DFT results

crystal, symmetry, system, observed, functional, calculated band gap [eV]
6H-SiC, P63mc, "+3% uniaxial strain along [0001], other dimensions held", "unstrained SiC (6H, P63mc): band gap = 3.03 eV", DFT-HSE06, 2.80